Computed values

Compound & Space group & System & Functional & net spin moment [μB/atom] \\
\hline
TiNbO$_{4}$ & I-4m2 & - & PBEsol & 0.09 \\
PdNi (001) & Pmmn & film thickness 10.8 Å & vdW-DF-cx & 0.55 \\
RuCo2 & - & (100) film, about 9 Å thick ({10-12} on the underlying hexagonal axes), with Rh for the outermost Co & LDA & 0.70 \\
NaCrSe2 & R-3m & (11-20) surface, 3.7 Å film & PBEsol & 0.75 \\